First-principles data

HfTi2TaN4 (#194) by DFT (r2SCAN) -> shear elastic modulus 181 GPa, E-modulus 452 GPa
magnesium indium telluride (MgIn2Te4) (#82) by r2SCAN+rVV10 -> shear elastic modulus 14 GPa, E-modulus 37 GPa
SbAsO3 (#14) by r2SCAN+rVV10 -> shear elastic modulus 10 GPa, E-modulus 25 GPa
Li4La3Pt4 (Immm) by DFT (r2SCAN) -> shear elastic modulus 23 GPa, E-modulus 63 GPa
CaDy3CrMn3B16 (Pm) by DFT (r2SCAN) -> shear elastic modulus 197 GPa, E-modulus 437 GPa
Pb2DyTaO6 (#14) by DFT (r2SCAN) -> shear elastic modulus 54 GPa, E-modulus 138 GPa
Hf2Sb3 (P4/nmm) by r2SCAN+rVV10 -> shear elastic modulus 47 GPa, E-modulus 121 GPa
Zn3BeSi2O8 (#146) by DFT (r2SCAN) -> shear elastic modulus 48 GPa, E-modulus 131 GPa
Y2Ag7O2Br7Cl2 (#129) by DFT (r2SCAN) -> shear elastic modulus 14 GPa, E-modulus 39 GPa
MgTiN2 (#122) by DFT (r2SCAN) -> shear elastic modulus 65 GPa, E-modulus 170 GPa
LiMgAlF6 (#163) by DFT (r2SCAN) -> shear elastic modulus 60 GPa, E-modulus 148 GPa
NiGeO3 (#61) by r2SCAN+U -> shear elastic modulus 62 GPa, E-modulus 162 GPa